PBEsol gives Hf3Pt2Au (P4/mmm) a bulk modulus B of 182 GPa.
PET-OMAD-S (machine-learned potential) predicts that Ga₂AlSbAs₂ (Cm, #8) has a bulk modulus B of 59 GPa.
PBEsol predicts that HfMo₃C₄ (Cmmm, #65) has a bulk modulus B of 330 GPa.
PBEsol gives Y₃RuZn₂ (P4/mmm, #123) a bulk modulus B of 81 GPa.
MACE-MPA-0 (machine-learned potential) gives Sn₃C₃Si₂ (P3m1, #156) a bulk modulus B of 105 GPa.
MACE-MPA-0 (machine-learned potential) predicts that Sn₆Si₅Ge (Cm, #8) has a bulk modulus B of 60 GPa.
SOGGA predicts that MgHg₂Te₃ (I-4m2, #119) has a bulk modulus B of 41 GPa.
SevenNet-0+D3(BJ) (machine-learned potential) gives ordered TiS₂Br₁.₅Cl₀.₅ (P1, #1) a bulk modulus B of 21 GPa.